Computed values

compound, symmetry, system, functional, result, measured
monoclinic MoO₂I₂(100) surface, C2/c, -, r2SCAN+D4, surface energy 0.1 J/m², -
orthorhombic Ta₂VNi₆Ga₃, Immm, -, DFT-r2SCAN, formation energy per atom -0.3 eV atom⁻¹, -
rhombohedral MgSn₅N₄, R-3m, -, r2SCAN+rVV10, total magnetic moment per atom 0.0 μB per atom, -
wurtzite CoO, P6₃mc, -, r2SCAN+U+rVV10, "maximum on-site magnetic moment 2.45 Bohr magnetons; spontaneous magnetization 0.00 T; lowest energy among non-FM spin configurations, referenced to FM -58.8 meV per magnetic atom", "CoO (NaCl type, Fm-3m): ordered moment 3.8 μB (for Co, extrapolated to 0 K)"
trigonal NiGe₃, P-3m1, -, DFT-r2SCAN, formation energy per atom 0.1 eV atom⁻¹, -
monoclinic CuHfO₃, P2₁, -, DFT-r2SCAN, "maximum on-site magnetic moment 0.60 Bohr magnetons; spontaneous magnetization 0.00 T; lowest energy among non-FM spin configurations, referenced to FM -43.8 meV per magnetic atom", -
tetragonal Li₂TaO₃, I4/mmm, -, DFT-r2SCAN, average volume per atom 9 Å^3/atom, -
monoclinic La(ClO₂)(SO₄), C2/m, spin-paired calculation, r2SCAN+rVV10, formation energy per atom -1.8 eV atom⁻¹, -
trigonal Fe₂Co₃In, P-3m1, -, DFT-r2SCAN, modulus of rigidity 92 GPa; E 236 GPa, -
Mg3WP4, P-6m2, -, r2SCAN+rVV10, total magnetic moment per atom 0.0 μB per atom, -
orthorhombic Sm₂ZrCo₂Si₃, Cmcm, -, DFT-PBEsol, calculated density 7.06 g/cc; E_compound − E_competing phases 102 meV atom⁻¹; Fermi-level density of states 1.01 per eV per atom, -
monoclinic NaLuZnWO₆, P2₁, -, r2SCANh, calculated lowest direct bandgap 4.63 eV; calculated SOC-corrected band gap 4.44 eV; calculated density 8.03 g/cc; E_compound − E_competing phases 26 meV atom⁻¹, -